DFT results

Calculations on BaRh2As in R-3m, no. 166 with r²SCAN yield a resistivity times mean free path, ρλ (in the basal plane) of 16.52 10⁻¹⁶ Ω m².
Calculations on Sr2CaSbBrCl2 in P4/mmm, no. 123 with PBEsol yield a volume of 33.5 Å³/atom.